Pd2PtZn8 (C2/m) / r²SCAN / colour CIELAB (L*) 82 / colour CIELAB (a*) -1 / colour CIELAB (b*) 16 / colour CIELAB (C*) 16
CaIrZnAl (C2/m) / r²SCAN / colour CIELAB (L*) 78 / colour CIELAB (a*) 0.00 / colour CIELAB (b*) 1 / colour CIELAB (C*) 1
La2YRhAl3Si2 (Amm2) / r²SCAN / colour CIELAB (L*) 77 / colour CIELAB (a*) 0.00 / colour CIELAB (b*) 3 / colour CIELAB (C*) 3
Ni2PtZn2 (C2/m) / r²SCAN / colour CIELAB (L*) 81 / colour CIELAB (a*) 1 / colour CIELAB (b*) 3 / colour CIELAB (C*) 3
YAu$_{4}$Zn$_{2}$ (#139) / r²SCAN / colour CIELAB (L*) 81 / colour CIELAB (a*) 0.00 / colour CIELAB (b*) 5 / colour CIELAB (C*) 5
Au$_{3}$Zn$_{4}$ (#166) / r²SCAN / colour CIELAB (L*) 90 / colour CIELAB (a*) -1 / colour CIELAB (b*) 17 / colour CIELAB (C*) 17
ordered Au$_{3}$Ga$_{0.5}$Al$_{0.5}$ (#139) / r²SCAN / colour CIELAB (L*) 84 / colour CIELAB (a*) 3 / colour CIELAB (b*) 12 / colour CIELAB (C*) 12
BaZnAl$_{2}$ (#166) / r²SCAN / colour CIELAB (L*) 78 / colour CIELAB (a*) -2 / colour CIELAB (b*) 3 / colour CIELAB (C*) 4